DFT results

Compound  Case  Method  Remark  Quadrupole coupling C_Q of ¹⁷O [MHz]  Field-gradient asymmetry η
a-InGaZnO4 (low density, 5.53 g/cc)  O atom (neighbours Zn at 1.86 Å (which has 3 O), In at 2.03 Å (4 O), In at 2.19 Å (6 O); 2.82 Å from the defect) at an O vacancy (charge +2; the missing O was bonded to 2 In and 1 Ga; nearest metals In at 2.4 Å, In at 2.5 Å, Ga at 2.9 Å, Ga at 3.0 Å and Zn at 3.1 Å)  DFT-r2SCAN  such values missed their lab check; a learned potential made the glass  6.28  0.47